Within PET-OMat-S (machine-learned potential), LiSiY (space group P$\bar{6}$2m, hexagonal) (-3.6% biaxial strain in the (0001) plane, other dimensions held) is found to have an energy relative to the unstrained structure of 22.55 meV/atom and an average in-plane stress (σ$_{xx}$ + σ$_{yy}$)/2 (tensile > 0) of -5.350 GPa. Within MACE-MPA-0 (machine-learned potential), M'-yttrium tantalate (space group P2/c, monoclinic) (-2.25% biaxial strain in the (001) plane, other dimensions held) is found to have an energy relative to the unstrained structure of 12.41 meV/atom and an average in-plane stress (σ$_{xx}$ + σ$_{yy}$)/2 (tensile > 0) of -7.509 GPa. tungsten disulfide (space group P6$_3$/mmc, hexagonal) (+2.4% biaxial strain in the (0001) plane, other dimensions held) was studied in DFT (LDA), where its energy relative to the unstrained structure equals 18.70 meV/atom and its average in-plane stress (σ$_{xx}$ + σ$_{yy}$)/2 (tensile > 0) equals 7.013 GPa. Within DFT-PBE, GeZn$_5$ (space group R32, rhombohedral) (+1.5% biaxial strain in the (0001) plane) (remark: doubtful) is found to have an energy relative to the unstrained structure of 3.168 meV/atom. Within DFT-r2SCAN, rock-salt PbSe (space group Fm-3m) (-1% biaxial strain in the (001) plane) is found to have an energy relative to the unstrained structure of 2.859 meV/atom and an average in-plane stress (σ$_{xx}$ + σ$_{yy}$)/2 (tensile > 0) of -1.493 GPa. Within rigid-ion Morse (force field), BaSr2Ti2SnO9 (space group P3m1) (+2% biaxial strain in the (11-20) plane) is found to have an energy relative to the unstrained structure of 10.11 meV/atom and an average in-plane stress (σ$_{xx}$ + σ$_{yy}$)/2 (tensile > 0) of 6.161 GPa. ClI$_2$Na$_3$ (space group P$\bar{3}$m1, trigonal) (+1.5% biaxial strain in the (0001) plane) was studied in DFT (LDA), where its energy relative to the unstrained structure equals 1.326 meV/atom and its average in-plane stress (σ$_{xx}$ + σ$_{yy}$)/2 (tensile > 0) equals 0.508 GPa. SnSi5Ge6 (space group Pmm2) (-1.5% uniaxial strain along [010]) was studied in SevenNet-0 (machine-learned potential), where its energy relative to the unstrained structure equals 1.131 meV/atom and its uniaxial stress (+ tensile, − compressive) equals -1.067 GPa. 4H-SiC (space group P63mc) (+0.75% biaxial strain in the (0001) plane) was studied in DFT-PBE, where its energy relative to the unstrained structure equals 2.086 meV/atom and its average in-plane stress (σ$_{xx}$ + σ$_{yy}$)/2 (tensile > 0) equals 4.243 GPa. GeO$_6$Si$_2$ (space group C222, orthorhombic) (+0.5% uniaxial strain along [010]) was studied in rigid-ion Morse (force field), where its energy relative to the unstrained structure equals 0.126 meV/atom and its uniaxial stress (+ tensile, − compressive) equals 0.538 GPa. Within Stillinger-Weber (force field), Cd5S3Se2 (space group R3m) (+2% biaxial strain in the (0001) plane, other dimensions held) is found to have an energy relative to the unstrained structure of 9.027 meV/atom and an average in-plane stress (σ$_{xx}$ + σ$_{yy}$)/2 (tensile > 0) of 2.688 GPa. Within SevenNet-l3i5 (machine-learned potential), CoHfNi$_2$Si$_4$ (space group Pm, monoclinic) (+1.6% uniaxial strain along [100]) is found to have an energy relative to the unstrained structure of 1.893 meV/atom and a uniaxial stress (+ tensile, − compressive) of 2.708 GPa. Within PET-OMat-S (machine-learned potential), B$_4$Co$_2$Mo (space group Immm, orthorhombic) (-3% uniaxial strain along [001], other dimensions held) is found to have an energy relative to the unstrained structure of 15.62 meV/atom and a uniaxial stress (+ tensile, − compressive) of -21.05 GPa. Within DFT-PBE, α-calcium fluoride (+1.5% uniaxial strain along [110], other dimensions held) is found to have an energy relative to the unstrained structure of 1.252 meV/atom and a uniaxial stress (+ tensile, − compressive) of 1.870 GPa. Within PET-OMAD-S+D3(BJ) (machine-learned potential), ordered W$_{0.25}$Mo$_{0.75}$S$_2$ (space group Cm, monoclinic) (+2% uniaxial strain along [010], other dimensions held) is found to have an energy relative to the unstrained structure of 4.879 meV/atom and a uniaxial stress (+ tensile, − compressive) of 4.764 GPa. Within DFT-PBEsol, C$_6$GeSi$_5$ (space group P3m1, trigonal) (-4.5% biaxial strain in the (0001) plane) is found to have an energy relative to the unstrained structure of 85.95 meV/atom and an average in-plane stress (σ$_{xx}$ + σ$_{yy}$)/2 (tensile > 0) of -31.01 GPa. AlGaO$_3$ (space group P2$_1$, monoclinic) (+0.75% uniaxial strain along [100]) was studied in PET-MAD-S 1.6 (machine-learned potential), where its energy relative to the unstrained structure equals 0.234 meV/atom and its uniaxial stress (+ tensile, − compressive) equals 0.733 GPa. Within PET-OMat-S (machine-learned potential), MoN$_2$Ti (space group P$\bar{6}$, hexagonal) (-0.5% uniaxial strain along [1-100]) is found to have an energy relative to the unstrained structure of 0.225 meV/atom and a uniaxial stress (+ tensile, − compressive) of -1.529 GPa. Within PET-MAD-S 1.6 (machine-learned potential), ordered Sn$_{0.25}$Ge$_{0.375}$Si$_{0.375}$ (space group Cm, monoclinic) (-0.5% uniaxial strain along [100]) is found to have an energy relative to the unstrained structure of 0.227 meV/atom and a uniaxial stress (+ tensile, − compressive) of -0.571 GPa. Within DFT (LDA), copper aluminum ditelluride (space group P3m1, trigonal) (+1% biaxial strain in the (0001) plane) is found to have an energy relative to the unstrained structure of 1.843 meV/atom and an average in-plane stress (σ$_{xx}$ + σ$_{yy}$)/2 (tensile > 0) of 1.175 GPa. Mo$_2$Ta (space group Fmmm, orthorhombic) (+1.5% biaxial strain in the (001) plane) was studied in EAM (force field), where its energy relative to the unstrained structure equals 8.629 meV/atom and its average in-plane stress (σ$_{xx}$ + σ$_{yy}$)/2 (tensile > 0) equals 5.500 GPa. Within DFT (LDA), S$_2$ScTl (space group P6$_3$/mmc, hexagonal) (+1% biaxial strain in the (0001) plane) is found to have an energy relative to the unstrained structure of 1.554 meV/atom and an average in-plane stress (σ$_{xx}$ + σ$_{yy}$)/2 (tensile > 0) of 1.141 GPa. Within RPBE, a 2D sheet of CaCdCl$_4$ (-1.5% uniaxial strain in its plane, at right angles to a shortest lattice vector) is found to have an energy relative to the unstrained structure of 0.982 meV/atom and a uniaxial membrane stress (negative in compression) of -0.323 N/m. Within GFN1-xTB (tight binding), ordered Sn$_{0.25}$Ge$_{0.75}$ (space group P3m1, trigonal) (+0.8% biaxial strain in the (0001) plane) is found to have an energy relative to the unstrained structure of 1.185 meV/atom and an average in-plane stress (σ$_{xx}$ + σ$_{yy}$)/2 (tensile > 0) of 0.925 GPa. ordered KTa$_{0.5}$Nb$_{0.5}$O$_3$ (space group P4mm, tetragonal) (+1.6% biaxial strain in the (001) plane) was studied in PET-MAD-S 1.6+D3(BJ) (machine-learned potential), where its energy relative to the unstrained structure equals 7.033 meV/atom and its average in-plane stress (σ$_{xx}$ + σ$_{yy}$)/2 (tensile > 0) equals 5.394 GPa. Within DFT-r2SCAN, OSSn (space group P2$_1$3, cubic) (+2% uniaxial strain along [110]) (remark: doubtful: it includes the strain energy of another functional's geometry) is found to have an energy relative to the unstrained structure of 2.249 meV/atom. C$_2$GeTi$_4$Zn (space group P$\bar{6}$m2, hexagonal) (+2% biaxial strain in the (10-10) plane, other dimensions held) was studied in PET-MAD-S 1.6 (machine-learned potential), where its energy relative to the unstrained structure equals 10.48 meV/atom and its average in-plane stress (σ$_{xx}$ + σ$_{yy}$)/2 (tensile > 0) equals 5.791 GPa. Within SevenNet-l3i5 (machine-learned potential), NbSi$_4$Ti (space group F222, orthorhombic) (-1.5% uniaxial strain along [001]) is found to have an energy relative to the unstrained structure of 3.272 meV/atom and a uniaxial stress (+ tensile, − compressive) of -4.847 GPa. cubic sodium molybdate (+1% uniaxial strain along [001]) was studied in PET-OMat-S (machine-learned potential), where its energy relative to the unstrained structure equals 0.304 meV/atom and its uniaxial stress (+ tensile, − compressive) equals 0.692 GPa. GaInNSb (space group R3m, rhombohedral) (+1.6% biaxial strain in the (0001) plane) was studied in MACE-MPA-0 (machine-learned potential), where its energy relative to the unstrained structure equals 3.204 meV/atom and its average in-plane stress (σ$_{xx}$ + σ$_{yy}$)/2 (tensile > 0) equals 1.447 GPa. InAlPSb (space group Pmm2) (+1.5% biaxial strain in the (010) plane, other dimensions held) was studied in DFT-PBE, where its energy relative to the unstrained structure equals 4.371 meV/atom and its average in-plane stress (σ$_{xx}$ + σ$_{yy}$)/2 (tensile > 0) equals 1.842 GPa. Ba2FeNbO6 (space group P4/mmm) (-2% biaxial strain in the (110) plane) was studied in PET-OMat-S (machine-learned potential) (remark: not the ground state), where its energy relative to the unstrained structure equals 9.985 meV/atom and its average in-plane stress (σ$_{xx}$ + σ$_{yy}$)/2 (tensile > 0) equals -5.901 GPa.